- CuBe2GaS4 (I-42m): hybrid DFT (HSE06) computed band gap E$_{g}$ 3.41 eV
- tetragonal Sc$_{3}$MgPd$_{4}$ (I4/mmm, #139): DFT (r2SCAN) computed band gap E$_{g}$ 0.00 eV
- monoclinic Tl$_{3}$YAc$_{2}$S$_{6}$ (C2/m, #12): hybrid DFT (HSE06) computed band gap E$_{g}$ 2.52 eV
- tetragonal Sr$_{2}$In$_{3}$Ga$_{4}$Al (P$\bar{4}$m2, #115): DFT (r2SCAN) computed band gap E$_{g}$ 0.00 eV
- monoclinic Ti$_{2}$TaRh$_{3}$ (P2/m, #10): DFT (r2SCAN) computed band gap E$_{g}$ 0.00 eV
- Cl5FTl2U (Cm): r2SCAN+rVV10 computed band gap E$_{g}$ 1.23 eV
- rhombohedral Ag$_{2}$CuBrCl$_{3}$ (R$\bar{3}$m, #166): r2SCAN+U computed band gap E$_{g}$ 0.00 eV
- rhombohedral BiAuO$_{2}$ (R$\bar{3}$m, #166): hybrid DFT (HSE06) computed band gap E$_{g}$ 1.58 eV
- YMgZnAl (F-43m): DFT (r2SCAN) computed band gap E$_{g}$ 0.00 eV
- rhombohedral Mg$_{2}$IrH$_{7}$ (R$\bar{3}$m, #166): hybrid DFT (HSE06) computed band gap E$_{g}$ 5.09 eV
- orthorhombic K$_{2}$ZrO$_{3}$ (potassium zirconate) (Pnma, #62): hybrid DFT (HSE06) computed band gap E$_{g}$ 5.29 eV
- monoclinic NaPb$_{2}$LaSe$_{4}$ (P2/m, #10): hybrid DFT (HSE06) computed band gap E$_{g}$ 1.91 eV
- triclinic BaV(PO$_{4}$)$_{2}$ (P$\bar{1}$, #2): r2SCAN+U computed band gap E$_{g}$ 1.06 eV
- cubic Na$_{6}$O(AsO$_{4}$)I (F$\bar{4}$3m, #216): hybrid DFT (HSE06) computed band gap E$_{g}$ 3.63 eV
- K3La3HfSe8 (R-3m): hybrid DFT (HSE06) computed band gap E$_{g}$ 2.51 eV
- tetragonal Fr$_{2}$NiCl$_{5}$ (P4/mmm, #123): hybrid DFT (HSE06) computed band gap E$_{g}$ 1.72 eV